DFT results

cyclo[C(CH3)(SiI)CHCHCHCH] adsorbed on Si-terminated HfSi(210) (axes b < c < a)
functional: optB88-vdW//rev-vdW-DF2
remark: the same calculation in rev-vdW-DF2 missed its lab check; some starts fell apart, so it may be short-lived
formation energy relative to CH4(g), SiH4(g), HI(g) and H2(g): 3.68 eV

TiSi (space group Pnma), neutral Ti vacancy
functional: r²SCAN
remark: not checked against measurements
formation energy relative to bulk Ti: 3.43 eV